Calculated properties

## partially F-terminated AlN(0001) (three F to every four top Al atoms), surface F atom (bonded to Al; 0.1 Å below the adsorbate-free surface's top heavy atom; one of 4 alike) beside intact adsorbed TiCl4, coverage 1.00 per nm²
r2SCAN+rVV10 results
remark: the slab has an unscreened polarization field; a bond of the surface opens
bond distance R(F–Al): 1.65 Å